First-principles data

crystal, system, functional, remark, result
"InGaZnO4 (amorphous, low density, 5.24 g/cm³)", "In atom (bonded to 5 O; 3.43 Å from the defect) at an O vacancy (charge +2; the missing O was bonded to 2 In and 1 Ga; nearest metals In at 2.4 Å, Ga at 2.5 Å, In at 2.6 Å, Ga at 3.2 Å and In at 3.4 Å)", r2SCAN meta-GGA, "such values missed their lab check, which had only other elements; a learned potential made the glass", ¹¹⁵In quadrupole coupling C_Q (eQV_zz/h) 187 MHz; electric field gradient asymmetry parameter 0.86
In-Ga-O in the amorphous phase (In:Ga at. ratio 3:1), "In atom (bonded to 6 O at 2.08 to 2.53 Å), defect-free, quenched sample 1", r²SCAN with semicore states, "such values missed their lab check, which had only other elements; a learned potential made the glass", ¹¹⁵In quadrupole coupling C_Q (eQV_zz/h) 283 MHz
amorphous InGaZnO_x (In/Ga/Zn molar ratio 5/1/3), "In atom (bonded to 5 O; 3.42 Å from the defect) at an O vacancy (charge +2; the missing O was bonded to 3 In and 1 Ga; nearest metals In at 2.3 Å, In at 2.3 Å, Ga at 2.5 Å, In at 2.6 Å and In at 3.4 Å)", LAK on r²SCAN geometries, "such values missed their lab check, which had only other elements; a learned potential made the glass", ¹¹⁵In quadrupole coupling C_Q (eQV_zz/h) -370 MHz
amorphous InGaZnO_x (In/Ga/Zn molar ratio 4/2/3), "In atom (bonded to 4 O at 1.98 to 2.12 Å), defect-free, quenched sample 2", r²SCAN with semicore states, "such values missed their lab check, which had only other elements; a learned potential made the glass", ¹¹⁵In quadrupole coupling C_Q (eQV_zz/h) -380 MHz
amorphous InGaZnO_x (In/Ga/Zn molar ratio 10/1/1), "In atom (bonded to 5 O at 2.01 to 2.30 Å), defect-free, quenched sample 3", r2SCAN meta-GGA, "such values missed their lab check, which had only other elements; a learned potential made the glass", ¹¹⁵In quadrupole coupling C_Q (eQV_zz/h) -339 MHz; electric field gradient asymmetry parameter 0.60
amorphous In-Ga-Zn oxide (In:Ga:Zn = 2:1:1), "In atom (bonded to 5 O at 2.02 to 2.45 Å), defect-free, quenched sample 7", r²SCAN with semicore states, "such values missed their lab check, which had only other elements; a learned potential made the glass", ¹¹⁵In quadrupole coupling C_Q (eQV_zz/h) -254 MHz
amorphous InGaZnO_x (In/Ga/Zn molar ratio 3/1/1), "In atom (bonded to 5 O; to 6 O without the defect; 3.81 Å from the defect) at an O vacancy (charge +2; the missing O was bonded to 3 In and 1 Ga; nearest metals Ga at 2.1 Å, In at 2.5 Å, In at 2.5 Å, In at 2.7 Å and In at 3.3 Å)", HSE06 on r²SCAN geometries, "such values missed their lab check, which had only other elements; a learned potential made the glass", ¹¹⁵In quadrupole coupling C_Q (eQV_zz/h) 245 MHz
In-Ga-O in the amorphous phase (In:Ga at. ratio 1:1), "In atom (bonded to 5 O; 3.85 Å from the defect) at an O vacancy (charge 0; the missing O was bonded to 2 In and 1 Ga; nearest metals Ga at 1.5 Å, In at 1.7 Å, In at 2.7 Å, Ga at 3.1 Å and Ga at 3.2 Å)", r2SCAN meta-GGA, "such values missed their lab check, which had only other elements; a learned potential made the glass", ¹¹⁵In quadrupole coupling C_Q (eQV_zz/h) -188 MHz; electric field gradient asymmetry parameter 0.85
amorphous In2O3, "In atom (bonded to 5 O at 2.04 to 2.25 Å), defect-free, quenched sample 2", r²SCAN with semicore states, "such values missed their lab check, which had only other elements; a learned potential made the glass", ¹¹⁵In quadrupole coupling C_Q (eQV_zz/h) -297 MHz
amorphous In-Ga oxide (In:Ga = 2:1), "In atom (bonded to 5 O; 3.37 Å from the defect) at interstitial H (charge -1; as H on metal; nearest metals Ga at 1.5 Å, Ga at 2.6 Å, Ga at 2.9 Å, In at 2.9 Å and In at 3.3 Å)", HSE06 on r²SCAN geometries, "such values missed their lab check, which had only other elements; a learned potential made the glass; usually not the lowest form at this charge; includes a lasting rearrangement of the glass; the sign means little, as η is near 1", ¹¹⁵In quadrupole coupling C_Q (eQV_zz/h) -146 MHz
amorphous InGaZnO_x (In/Ga/Zn molar ratio 3/1/2), "In atom (bonded to 4 O at 2.06 to 2.13 Å), defect-free, quenched sample 2", r2SCAN meta-GGA, "such values missed their lab check, which had only other elements; a learned potential made the glass", ¹¹⁵In quadrupole coupling C_Q (eQV_zz/h) -208 MHz; electric field gradient asymmetry parameter 0.51
In-Zn-O in the amorphous phase (In:Zn at. ratio 1:3), "In atom (with a share of the trapped electrons; neighbours O at 2.17, 2.22, 2.26 and 2.49 Å; nearest metal Zn at 3.07 Å; 3.99 Å from the defect) at interstitial H (charge -1; as a hydroxyl; nearest metals Zn at 2.2 Å, In at 2.4 Å, Zn at 2.5 Å, In at 2.6 Å and Zn at 2.6 Å)", LAK on r²SCAN geometries, "such values missed their lab check, which had only other elements; a learned potential made the glass; it may ionize in a larger cell; metals trap two of the electrons, and in HSE06 such forms are almost never as stable as charge +1; includes a lasting rearrangement of the glass; the sign means little, as η is near 1", ¹¹⁵In quadrupole coupling C_Q (eQV_zz/h) -148 MHz; electric field gradient asymmetry parameter 0.92
amorphous InGaZnO_x (In/Ga/Zn molar ratio 2/2/1), "In atom (bonded to 5 O and 1 H; to 5 O without the defect; 2.11 Å from the defect) at interstitial H (charge -1; as H on metal; nearest metals Zn at 1.6 Å, In at 2.1 Å, Ga at 2.7 Å, In at 2.8 Å and In at 3.3 Å)", LAK on r²SCAN geometries, "such values missed their lab check, which had only other elements; a learned potential made the glass; usually not the lowest form at this charge; includes a lasting rearrangement of the glass", ¹¹⁵In quadrupole coupling C_Q (eQV_zz/h) -174 MHz
amorphous InGaZnO_x (In/Ga/Zn molar ratio 1/2/1), "In atom (neighbours O at 2.01, 2.18, 2.25, 2.49 and 2.58 Å; H at 1.82 Å; nearest metal In at 3.04 Å; 1.82 Å from the defect) at an O vacancy holding two H (charge 0; as two H on metals; the missing O was bonded to 3 In; nearest metals In at 2.1 Å, In at 2.1 Å, In at 2.1 Å, Ga at 3.2 Å and Zn at 3.7 Å)", r2SCAN meta-GGA, "such values missed their lab check, which had only other elements; a learned potential made the glass", ¹¹⁵In quadrupole coupling C_Q (eQV_zz/h) -437 MHz; electric field gradient asymmetry parameter 0.51
amorphous In-Ga-Zn oxide (In:Ga:Zn = 2:1:2), "In atom (bonded to 6 O; to 5 O without the defect; 3.87 Å from the defect) at interstitial H (charge -1; as H on metal; nearest metals In at 1.9 Å, In at 2.0 Å, Zn at 3.1 Å, Zn at 3.2 Å and In at 3.3 Å)", r2SCAN meta-GGA, "such values missed their lab check, which had only other elements; a learned potential made the glass; the structure isn't a minimum in HSE06; usually not the lowest form at this charge", ¹¹⁵In quadrupole coupling C_Q (eQV_zz/h) -208 MHz; electric field gradient asymmetry parameter 0.70